pyrochlore La2Hf2O7 (Fd-3m) by r²SCAN+D3 (remark: the highest polar mode's) -> TO phonon at Γ 501 cm⁻¹